r2SCAN+rVV10 run on adsorbate-free Cu(111), surface Cu atom (bonded to H and 9 Cu; 0.1 Å above the adsorbate-free surface's top heavy atom) beside intact adsorbed SiHMe3, coverage 1.14 per nm² finished: d(Cu–H) = 1.69 Å, shortest Cu-Cu bond distance = 2.52 Å, upper end of the Cu–Cu bond-length range = 2.54 Å